First-principles data

interstitial Ir atom in organosilicate glass (SiCOH) with 25% CH2 bridges, charge state q = -1, electron chemical potential at midgap, average over the cells' most stable sites; DFT-r2SCAN (remark: not checked against measurements; the glass is a bond-switching model); solution energy (against bulk Ir): 4.06 eV; solution energy (against a free Ir atom): -3.04 eV
IrO2 [P42/mnm, no. 136], indium dopant on an iridium site, Δμ_i ≤ 0 and vacancy E_f ≥ 0 as the only bounds on the rich limits, no limits from other compounds; PBEsol on r2SCAN geometries (remark: not checked against measurements); solution energy (Ir-rich, In from bulk In): -1.27 eV; solution energy (O-rich, In from bulk In): -3.93 eV
Ta4N3 [I4/mmm], Y on Ta's site, vacancy-ordered rock-salt structure, the lowest of the inequivalent sites; RPBE on r2SCAN geometries (remark: not checked against measurements); solution energy (against bulk Y and bulk Ta): -0.71 eV
Ru2Al3 [I4/mmm, no. 139], bound B–vacancy pair, with the vacancy on the Ru site,, B coordination: 4 Ru + 1 Al, one Al shifted from Al site to Ru site, includes vacancy creation, B source: B2H6 (H2 evolved), reference for removed Ru: pure element; r2SCAN+rVV10 on rescaled r2SCAN geometries (remark: not checked against measurements); solution energy (without zero-point energy): 2.40 eV; solution energy (with zero-point energy from r2SCAN): 2.05 eV
RuSi [Pm-3m, no. 221], tungsten dopant on a ruthenium site; DFT-r2SCAN (remark: not checked against measurements; may not be converged with the cell's size); solution energy (against bulk W and bulk Ru): 1.52 eV
ZrN [Fm-3m, no. 225], bound Br–vacancy pair, with the vacancy on the Zr site,, Br coordination: 6 N + 4 Zr, vacancy E_f included, Br ref.: HBr with H2 evolved, Zr ref.: pure element; RPBE on rescaled r2SCAN geometries (remark: not checked against measurements); solution energy (without zero-point energy): 7.57 eV; solution energy (with zero-point energy from r2SCAN): 7.58 eV
interstitial Sc in a-SiN:H with 20 at.% H, charge state q = +3, electron chemical potential at midgap, average over the cells' most stable sites; HSE06 on r2SCAN geometries (remark: not checked against measurements; the glass is a bond-switching model); solution energy (against a free Sc atom): -3.14 eV
amorphous La2Si2O7, one N2 molecule, at one cell's lowest site, centred 2.59 Å from the nearest atom of the undisturbed glass, closest contact N to O 2.62 Å; r2SCAN+rVV10 (remark: not checked against measurements; a learned potential made the glass; a lower site may be missing); solution energy (from the free gas, negative if bound): 0.09 eV; zero-point correction to the solution energy: 0.05 eV